First-principles data

Task: estimate the DFT-LDA result for tetragonal Ba2MgSr (1 1 0) (space group P4mm) (thickness t = 15.0 Å).
Answer: work function 1.2 eV

Q: What does GGA-PBEsol give for Ni substituting for B (next to 1 As and 3 P) in B7P2As3Sb2 (space group R3m) (1 in 28)?
A: The substitution energy is 0.8 eV.